Simulation summary

ZnSnF6 (space group R-3, No. 148) by r2SCAN → r2SCAN-calculated ε_inf 2.25
LiBaSr2CuSc2O5Te2 (space group I-4m2, No. 119) by r2SCAN → r2SCAN-calculated ε_inf 5.41
Ga12BiAs11 (space group P3m1) by r2SCAN → r2SCAN-calculated ε_inf 12.87
GaO (space group Pbca, No. 61) by r2SCAN → r2SCAN-calculated ε_inf 4.27
NaBiTi2O6 (space group I4mm, No. 107) by r2SCAN → r2SCAN-calculated ε_inf 4.99
BiZn2O3(OH)3 (space group P21/m, No. 11) by r2SCAN → r2SCAN-calculated ε_inf 3.95
Sc2Zr5O13 (space group R3, No. 146) by r2SCAN → r2SCAN-calculated ε_inf 4.87
CsLaZnTe3 (space group Cmcm, No. 63) by r2SCAN → r2SCAN-calculated ε_inf 5.63